CH3CH/Mo(111) adsorption system by RPBE//rev-vdW-DF2 (remark: the same calculation in rev-vdW-DF2 missed its lab check) → energy of formation from CH4(g) and H2(g) 1.85 eV
CHCHCC(C)O/Ir(211) adsorption system by rev-vdW-DF2 (remark: this method missed its lab check) → E_f [CH4(g)/H2O(g)/H2(g) reference] 5.43 eV
an interstitial O2 molecule in amorphous InGaZnO4 (cooled at 270 K/ps), at a site beside a void where it rests at charge 0 as a triplet O2 molecule, with O bonded to no metal, and O bonded to no metal, Fermi level at the conduction band minimum, against O2 gas by DD-PBE0 (remark: a learned potential made the glass; not checked against measurements, and a related check on crystals missed; without dispersion; one site in one model) → E_form, charge state 0 0.48 eV
COOH adsorbate on Mo5Si3(110), Si-terminated by RPBE//rev-vdW-DF2 (remark: the same calculation in rev-vdW-DF2 missed its lab check) → E_f [H2O(g)/CH4(g)/H2(g) reference] 1.97 eV
hydrogen adatom on hydrogen-precovered rhodium (111) (13.9 × 10¹⁴ preadsorbed atoms/cm²), in-plane cell area 1.01 nm² by r2SCAN+rVV10//rev-vdW-DF2 (remark: the same calculation in rev-vdW-DF2 missed its lab check on clean surfaces; the slab's lower magnetic state isn't used) → E_f [reference species: H2(g)] -0.60 eV, ΔΔE_ads vs. clean surface (positive = weaker binding) 0.04 eV
SiI3/CoSi2(110) with mixed Co/Si termination by RPBE//rev-vdW-DF2 (remark: the same calculation in rev-vdW-DF2 missed its lab check; some starts fell apart, so it may be short-lived) → E_f [HI(g)/SiH4(g)/H2(g) reference] -2.49 eV
one N atom replacing one O atom in amorphous In-Zn oxide (In:Zn atomic ratio 1:3), O site with Zn nearest neighbors at 1.96, 1.96, 2.00 and 2.05 Å before doping, EC − EF = 0, energies referred to ½N2 and ½O2 by HSE06 (relaxed in HSE06) (remark: a learned potential made the glass; not checked against measurements, and a related check on crystals missed; one site in one model) → E_form, charge state +1 5.85 eV, E_form, charge state 0 4.72 eV, E_form, charge state -1 3.90 eV
CH2NC/Co(0001) adsorption system by r2SCAN+rVV10//rev-vdW-DF2 (remark: the same calculation in rev-vdW-DF2 missed its lab check) → E_f [CH4(g)/NH3(g)/H2(g) reference] 3.91 eV
Ti(CH3CH(CH3)O)2 adsorbed on N/Ti-terminated TiN(100) by RPBE//rev-vdW-DF2 (remark: the same calculation in rev-vdW-DF2 missed its lab check) → E_f (vs. Ti(s), CH4(g), H2O(g), H2(g)) 3.57 eV
O vacancy with two H inside, in amorphous InGaZnO (cation ratio In:Ga:Zn = 1:1:4), site average, EF at the conduction-band edge, referenced to ½O2 and ½H2 by HISS (remark: a learned potential made the glass; not checked against measurements) → E_form, charge state +2 3.73 eV, E_form, charge state 0 3.82 eV
O interstitial in an amorphous Ga-Zn mixed oxide (Ga:Zn = 5:1 by moles of metal), at a site where it rests at charge 0 as a peroxide ion, with O bonded to Ga at 1.90 Å, and O bonded to Ga at 1.92 Å, Ga at 2.01 Å, Fermi level at the conduction band minimum, against ½O2 by DD-PBE0 (remark: a learned potential made the glass; not checked against measurements, and a related check on crystals missed; one site in one model) → E_form, charge state 0 1.25 eV, E_form, charge state -2 -3.04 eV
PH2/CoSi(100) with mixed Co/Si termination by rev-vdW-DF2 (remark: this method missed its lab check) → energy of formation from PH3(g) and H2(g) -1.24 eV
AlBrI3/Al3Sc(111) with mixed Al/Sc termination by rev-vdW-DF2 (remark: this method missed its lab check; some starts fell apart, so it may be short-lived) → E_f (vs. Al(s), HBr(g), HI(g), H2(g)) -6.22 eV
CFC(O)O/Ru(0001) adsorption system by optB88-vdW//rev-vdW-DF2 (remark: the same calculation in rev-vdW-DF2 missed its lab check) → E_f (vs. H2O(g), CH4(g), HF(g), H2(g)) 3.36 eV
CHCHCHCHC/IrAl(110) with mixed Al/Ir termination by r2SCAN+rVV10//rev-vdW-DF2 (remark: the same calculation in rev-vdW-DF2 missed its lab check) → energy of formation from CH4(g) and H2(g) 6.53 eV
adsorbed CHNH on the Al-terminated γ-TiAl(110) surface by optB88-vdW//rev-vdW-DF2 (remark: the same calculation in rev-vdW-DF2 missed its lab check) → E_f [CH4(g)/NH3(g)/H2(g) reference] 0.88 eV
Ir(CH3C(O)CHC(CH2)O)(CO)2 adsorbed on Si-terminated IrSi(011) (axes b < a < c) by rev-vdW-DF2 (remark: this method missed its lab check; a bond is so stretched that an adsorbate may be little more than its pieces) → E_f (vs. Ir(s), CH4(g), H2O(g), H2(g)) 7.05 eV
SiHI2 adsorbate on TaSi2(10-12), Si-terminated by r2SCAN+rVV10//rev-vdW-DF2 (remark: the same calculation in rev-vdW-DF2 missed its lab check; some starts fell apart, so it may be short-lived) → E_f [HI(g)/SiH4(g)/H2(g) reference] -2.61 eV
oxygen interstitial near the heterointerface of an amorphous HfO2 film on amorphous InGaZnO4, 0.5 Å into the amorphous HfO2 from interface 1, bonded to 1 Hf + 1 O + 1 Zn at charge 0, bonded to 1 Hf + 1 In + 1 Zn at charge -2, Fermi level at the VBM of amorphous InGaZnO4, against O2 molecules by r2SCAN (remark: one site in one model; not checked against measurements) → E_form(q = 0) 0.35 eV
O_i in a-In2O3, at a site where it rests at charge 0 as a peroxide ion, with O bonded to In at 2.16 Å, In at 2.22 Å, and O bonded to In at 2.11 Å, In at 2.33 Å, In at 2.53 Å, Fermi level at the conduction band minimum, against ½O2 by r2SCAN (remark: a learned potential made the glass; not checked against measurements, and a related check on crystals missed; one site in one model) → E_form, charge state 0 0.71 eV, E_form, charge state -2 0.20 eV
CH2C(CH2)NCCHN on Ni-terminated δ-Ni2Si(100), axes b < a < c by optB88-vdW//rev-vdW-DF2 (remark: the same calculation in rev-vdW-DF2 missed its lab check) → E_f [CH4(g)/NH3(g)/H2(g) reference] 6.38 eV
SiH3 adsorbed on Si-terminated C54-TiSi2(111) precovered with 3.7 N(CH3)2 per nm², 1.36 nm² cell by optB88-vdW//rev-vdW-DF2 (remark: the same calculation in rev-vdW-DF2 missed its lab check on clean surfaces) → energy of formation from SiH4(g) and H2(g) -0.12 eV, ΔΔE_ads vs. clean surface (positive = weaker binding) 0.23 eV
one N atom replacing one O atom in amorphous Ga-Zn oxide (Ga:Zn atomic ratio 1:2), O site with Zn nearest neighbors at 1.90, 1.92, 1.95 and 2.04 Å before doping, EC − EF = 0, energies referred to ½N2 and ½O2 by HSE06 (relaxed in HSE06) (remark: a learned potential made the glass; not checked against measurements, and a related check on crystals missed; one site in one model) → E_form, charge state +1 6.38 eV, E_form, charge state 0 4.82 eV, E_form, charge state -1 3.62 eV
interstitial H atom near the interface of a GeO2 layer on Ge(001), 0.8 Å into the amorphous GeO2 from interface 1, bonded to 1 O at charge +1, bonded to 1 O at charge -1, Fermi level at the VBM of Ge, against H2 molecules by HISS (remark: one site in one model; not checked against measurements) → E_form(q = +1) -0.16 eV
Si(CH3)2(N(C(CH3)(NCH3))(CH3)) adsorbed on Ni(111) by rev-vdW-DF2 (remark: this method missed its lab check) → E_f (vs. CH4(g), NH3(g), SiH4(g), H2(g)) 2.37 eV
Cl_O in amorphous In-Ga-Zn-O (In:Ga:Zn = 1:3:6), O site with Ga–O = 1.84 Å and Zn–O = 1.99, 2.01, 2.07 Å before defect formation, EF = E_CBM, chemical potentials from ½Cl2 and ½O2 by HISS (remark: a learned potential made the glass; not checked against measurements; one site in one model) → E_form, charge state +1 2.33 eV, E_form, charge state -1 3.06 eV
a-In-Ga-Zn-O (In:Ga:Zn = 2:3:1) containing an O_i defect, site whose q = 0 relaxed structure is a peroxide, Ga–O distances 1.93 and 1.96 Å to one O and 2.00 and 2.07 Å to its partner, n-type limit with EF at the CBM, ½O2 reservoir by HISS (remark: a learned potential made the glass; not checked against measurements, and a related check on crystals missed; one site in one model) → E_form, charge state 0 1.02 eV
CH3CH2CH2C adsorbed on Ru/Si-terminated CsCl-type RuSi(110) by r2SCAN+rVV10//rev-vdW-DF2 (remark: the same calculation in rev-vdW-DF2 missed its lab check) → energy of formation from CH4(g) and H2(g) 3.42 eV
a-In-Ga-Zn-O (In:Ga:Zn = 1:3:2) containing an O_i defect, at a site where it rests at charge 0 as a peroxide ion, with O bonded to Ga at 1.88 Å, Zn at 2.08 Å, and O bonded to Ga at 1.84 Å, Fermi level at the conduction band minimum, against ½O2 by DD-PBE0 (remark: a learned potential made the glass; not checked against measurements, and a related check on crystals missed; a single hole may be bound too weakly; one site in one model) → E_form, charge state -1 -0.29 eV
one N atom replacing one O atom in amorphous Ga-Zn oxide (Ga:Zn atomic ratio 1:1), where the host O had bonds of 1.79 Å to Ga and 1.90 and 1.95 Å to Zn, Fermi level at the bottom of the conduction band, with respect to 1/2 N2 and 1/2 O2 by HSE06 (relaxed in HSE06) (remark: a learned potential made the glass; not checked against measurements, and a related check on crystals missed; one site in one model; includes a lasting rearrangement of the glass) → E_form, charge state +1 5.87 eV
O interstitial in an amorphous In-Ga mixed oxide (In:Ga = 1:5 by moles of metal), at a site where it rests at charge 0 as a peroxide ion, with O bonded to Ga at 1.85 Å, Ga at 2.34 Å, and O bonded to Ga at 1.96 Å, In at 2.18 Å, Fermi level at the conduction band minimum, against ½O2 by HSE06 (remark: a learned potential made the glass; not checked against measurements, and a related check on crystals missed; one site in one model) → E_form, charge state 0 1.10 eV
Hf(HBr)NBr/HfN(100) with mixed Hf/N termination by r2SCAN+rVV10//rev-vdW-DF2 (remark: the same calculation in rev-vdW-DF2 missed its lab check; the program warned about an electronic state) → E_f (vs. Hf(s), HBr(g), NH3(g), H2(g)) -3.44 eV